First-principles data

Formula  Space group  Case  Theory  Remark  Result
reaction Ru(EtCp)(dmpd)* → Ru(CH3C(CH)CHC(CH2)CH3)(EtCp)* + H* on Ru(10-15) precovered with 5.9 CO per nm²  -  1.69 nm² cell, dmpd: 2,4-dimethylpentadienyl  optB88-vdW//rev-vdW-DF2  the same calculation in rev-vdW-DF2 missed its lab check on clean surfaces' barriers; the barrier may be too high, as the path starts above the reactants' lowest state  activation energy from the adsorbed reactant 0.18 eV; ΔE$_{TS}$ relative to the clean surface (gas-phase reference for both) 0.29 eV
cassiterite (tin(IV) oxide)  -  sulfur substitutional on oxygen (SO), charge +1, spin 1/2, about C2v symmetry, nucleus: Sn with 6 O at 2.06 to 2.10 Å, 3.75 Å from the atom with the most spin, mean of 2 alike  r2SCAN on HSE06 geometries  this charge is never the stable one  spin density integrated over the atom's Voronoi cell -0.001 electrons
initially bare NbN(100), after replacing 2.6 N per nm² by O  -  0.78 nm² cell  RPBE//r2SCAN+rVV10  a rebuilt layer, which a real surface needn't reach  work function Φ 3.67 eV; work function shift with respect to the unmodified surface 0.67 eV
non-crystalline Al$_{2}$SiO$_{5}$  -  reaction Si-O + HCl → Si-Cl + H-O of one molecule with one Si-O bond, mean over 2 typical bonds  rev-vdW-DF2 on r2SCAN+rVV10 geometries  barely checked against measurements; a learned potential made the glass; probably about 0.2 eV too low, to judge by coupled cluster on molecules; the search is unsure in glasses with a metal; many such bonds gave no path; the molecule may have easier ways to react; at some sites it includes the molecule's move from another atom, where it may react more easily  barrier to reaction from the molecule's energetically most favourable state beside the bond 1.93 eV
gaseous MoI  -  name: molybdenum monoiodide  binary-encounter-Bethe (BEB) theory on G0W0 levels//ωB97X-D3(BJ)  not checked against measurements  k$_{iz}$ (Maxwellian, T$_{e}$ = 2 eV) 1.4e-15 m³/s; k$_{iz}$ (Maxwellian, T$_{e}$ = 3 eV) 7.9e-15 m³/s; k$_{iz}$ (Maxwellian, T$_{e}$ = 5 eV) 3.6e-14 m³/s; k$_{iz}$ (Maxwellian, T$_{e}$ = 10 eV) 1.3e-13 m³/s
Cu  Fm-3m  cleavage through a sheet of Sn on Cu sites in the (111) plane, 4.52 Sn per nm² or 1 per 4 primitive cells of the plane, neutral cell, cut between atomic planes 2.06 Å apart, with Sn in the crystal before cleaving  r2SCAN  estimated from the stress that remains  expansion perpendicular to the sheet 0.24 Å
antipolar Pbca phase of HfO$_{2}$ with Sc and V substituted on 9.38% and 9.38% of the cation sites, respectively  -  stress-free, one quasi-random Hf26Sc3V3O64 cell  r2SCAN  not checked against measurements  ΔE relative to the polar Pca2_1 phase 17.1 meV per formula unit
dissociation of [Sc(HSO$_{4}$)(H$_{2}$O)$_{6}$]²⁺ into [Sc(SO$_{4}$)(H$_{2}$O)$_{5}$]⁺, H$_{2}$O and H⁺ in water  -  ligand, in any protonation state: sulfate  LC-ωPBE-D3(BJ)/SMD//B3LYP-D4 with no outer waters and a literature proton hydration energy  the same calculation in ωB97M-V/SMD missed its lab check; the method's mean absolute error on like measurements is 4.1 log units  pKa (25 °C) -9.2
atomic oxygen incorporated interstitially just below the Al-terminated (100) facet of NiAl  -  1.5 O atoms/nm², most stable site up to 2.15 Å deep  rev-vdW-DF2  this method missed its lab check on pure metals; the clean slab may be magnetic  E$_{abs}$(O) relative to gas-phase H$_{2}$O minus H$_{2}$ (negative = energetically favorable) 0.64 eV
the gas-phase ligand exchange NbF5 + BBr3 → NbBrF4 + BBr2F  -  -  ωB97M-V//ωB97X-D3(BJ)  not checked against measurements  enthalpy barrier at 298 K with respect to the free reactants on the singlet potential energy surface -6.0 kJ mol⁻¹
AlP (space group F-43m) doped with 7.6×10²⁰ cm⁻³ C occupying 3.12% of the P sublattice  -  periodic array of neutral dopants, at the undoped r2SCAN lattice, no spin-orbit coupling  TASK on r2SCAN geometries  the same calculation in HSE06 missed its lab check  calculated hole-induced band gap change in the pristine host (jellium model, equal carrier density) 0.030 eV; optical effective mass for the same hole doping modelled by a uniform neutralising background instead of dopants 0.633 m0; unscreened ħω_p (undoped host, same hole concentration in jellium) 1.29 eV
columbium carbide  Fm$\bar{3}$m, #225  in tension along [110], other stresses relaxed  r2SCAN  -  tensile stress (true) at 1% extension 4.83 GPa; tensile stress (true) at 2.5% extension 11.8 GPa; tensile stress (true) at 5% extension 21.7 GPa; tensile stress (true) at 7.5% extension 30.0 GPa
molybdenum  Im$\bar{3}$m, #229  ordered substitutional alloy with Be occupying 1/16 of the Mo sites, neutral Mo15Be cell of symmetry Pm-3m, in tension along [100], other stresses relaxed  r2SCAN  not checked against measurements; earlier instabilities weren't tested  ideal tensile strength (ITS, first local maximum in true stress) 26.6 GPa; engineering tensile strain at peak stress 12.5 %; change in ideal tensile strength relative to the pure host -15.8 %
elementary step CH$_{3}$N(CH$_{3}$)CH$_{2}$CH$_{2}$NCH$_{3}$* + * → CH$_{3}$N(CH$_{3}$)CH$_{2}$CH$_{2}$NCH$_{2}$* + H* on Ni$_{2}$Al$_{3}$(10$\bar{1}$1) with Al termination  -  -  optB88-vdW//rev-vdW-DF2  not checked against measurements  reaction energy at infinite separation of the adsorbed species -0.21 eV
gold dialuminide  Fm$\bar{3}$m, #225  iron diffusion by exchange with a vacancy, on Al's site, paired with a vacancy of Al, rich limits set by the pure elements or spontaneous vacancies, ignoring other compounds  optB86b-vdW on r2SCAN geometries  the same calculation in r2SCAN missed its lab check; a lower path may be missing; diffusion in real samples may be far faster  Au-rich activation energy for diffusion via equilibrium vacancies 1.86 eV; Al-rich activation energy for diffusion via equilibrium vacancies 2.52 eV
Si$_{3}$H$_{8}$ adsorbed on the Si-terminated (011) surface of MnP-type RhSi (axes b < a < c) with 10.1 F per nm² adsorbed beforehand  -  1.58 nm² cell  rev-vdW-DF2  the surface itself rearranges; the layer rearranges into a lower form than its reference; the layer has a lower arrangement that the search missed; may include a further rebuilding of the surface  net Bader charge of the adsorbate 0.31 e; Δφ on adsorption -0.64 eV; highest unscaled harmonic adsorbate frequency ω$_{max}$ 2243 cm^-1
amorphous Al$_{2}$O$_{3}$ surface at a coverage of 7.2 OH per nm²  -  C atom (in C12H33N4Zr; bonded to 3 H and C; C-C 1.51 Å) of reacted Zr(NEtMe)4 (turned into C12H33N4Zr (with H from the slab, on O)), coverage 0.45 per nm²  r2SCAN ΔSCF on r2SCAN+rVV10 geometries  not checked against measurements; one small patch, and a learned potential made the glass; the surface is metastable, as it has a lower form; other products may be lower  core-level C 1s binding-energy shift relative to C bonded to 3 H and C in gaseous Zr(NEtMe)4 0.42 eV; initial-state part of the C 1s shift (relative to C bonded to 3 H and C in gaseous Zr(NEtMe)4) 1.17 eV; final-state (screening) part of the C 1s shift (relative to C bonded to 3 H and C in gaseous Zr(NEtMe)4) -0.75 eV
diamond-cubic Ge  Fd-3m  Co on Ge's site, neutral, 1 unpaired electron, 1e20 defects/cm³  HSE06 (partly with r2SCAN force constants) + T-matrix and Boltzmann transport  the same calculation in r2SCAN missed its lab check; leaves out scattering by the defect's spin or reorientation; from a small supercell, whose images affect the defect strongly  lattice thermal conductivity κ$_{L}$ at 300 K for a boundary mean free path of 20 nm 6.66 W/m·K; lattice thermal conductivity κ$_{L}$ at 300 K for a boundary mean free path of 100 nm 12.2 W/m·K; lattice thermal conductivity κ$_{L}$ at 300 K for a boundary mean free path of 1000 nm 19.3 W/m·K
La on Ti's site in a stack of amorphous HfO2 and amorphous SiO2 between TiN(001) electrodes with 1.7 more O per nm²  -  0.6 Å from the electrode's outer plane at interface 1 (with the amorphous HfO2), at a site bonded to 5 N + 1 O, 8.6×10¹³ per cm²  PBEsol  one site in one model; only its sign was checked against measurements  electron barrier shift (positive for an increase in effective work function) -0.07 eV
Si dangling bond (Si_3≡Si•) with added S near the HfO$_{2}$/Si(001) interface  -  0.6 Å into the Si from interface 1, the upper (001) face of Si against HfO2  HISS  one site in one model; the site was built around H, so may be tight; a lower structure may be missing; the passivant also bonds to other atoms; a nearby site is lower; a lower state of another sort isn't counted; its depth differs with its charge; not checked against measurements  dissociation energy for release of a free S atom, defect charge q = -1 in both initial and final states 3.56 eV
ferroelectric t-BaTiO$_{3}$(001) (P4mm) between (001)-oriented platinum plates with no voltage across them  -  17 cation planes thick, ending in BaO, fcc Pt strained to fit the film, abrupt single-domain model, with Ca in place of all the outermost cations at its top interface, polarized away from the top interface, reached by spontaneous reversal from the opposite polarity  HSE06 band edges on the r2SCAN+rVV10 line-up  this method missed its lab check  electron Schottky barrier height with polarization pointing away from the interface 1.31 eV; φ$_{Bn}$ at the interface where P points from the film into the electrode 1.55 eV; hole injection barrier at the electrode from which the polarization points away 2.03 eV; E$_{F}$ − E$_{V}$ at the interface that the polarisation points towards 1.79 eV
Pd in place of one Ti atom 0.4 Å below the Si/Ti-terminated TiSi(210) surface  -  axes b < c < a  r2SCAN+rVV10 on rescaled rev-vdW-DF2 geometries  the same calculation in rev-vdW-DF2 missed its lab check on pure metals  substitutional formation energy E$_{form}$ (Pd supplied by solid palladium, Ti removed to solid titanium) 0.36 eV; E$_{segr}$ from a like site at 5.1 Å depth to this site (negative if exothermic) -1.57 eV
zinc-blende ZnSe  F-43m  Ag on Zn's site, charge -1, atom: Se with 3 Zn at 2.40 Å and 1 Ag at 2.59 Å, 2.6 Å from the defect  PBEsol ΔSCF on r2SCAN geometries  such values missed their lab check, which had only other elements  Se 3d XPS chemical shift relative to the defect-free host -0.67 eV
titanium disilicide  Cmcm, #63  palladium diffusion by exchange with a vacancy, on Si's site, paired with a vacancy of Si, axes a < c < b, rich limits set by the pure elements or spontaneous vacancies, ignoring other compounds  RPBE on r2SCAN geometries  the same calculation in r2SCAN missed its lab check; diffusion in real samples may be far faster  Ti-rich activation energy for diffusion via equilibrium vacancies 1.26 eV; Si-rich activation energy for diffusion via equilibrium vacancies 1.95 eV